| formula | space group | theory | heat of formation [eV per atom] |
|---|---|---|---|
| MoHfMn2O6 | R3 | r²SCAN+U | -2.5 |
| MnMgS2 | P2221 | r²SCAN | -1.4 |
| ZnPd2Ba | R-3m | r²SCAN | -0.6 |
| cubic K2TeBr6 | Fm-3m | r²SCAN+rVV10 | -1.1 |
| PaCs3O4 | Pmm2 | r²SCAN | -2.5 |
| HfZnLa2O6 | P21/c | r²SCANh | -3.4 |
| BaFe2O4 | C2 | GGA-PBE | -1.8 |
| LiEuAs | P-62m | GGA-PBE | -1.1 |